| Crystal | Space group | Method | Remark | Average electron effective mass [m₀] |
|---|---|---|---|---|
| YGaCO | R-3m | DFT-PBEsol | - | 0.53 |
| HfPb₂GeO₈ | Cmm2 | DFT-PBEsol | doubtful: the gap is so narrow that the bands may be inverted | 0.17 |
| BaSr3Cl4I4 | I4mm | SG4 | - | 0.45 |
| BaCdO₂ | R-3m | DFT-r2SCAN | - | 0.30 |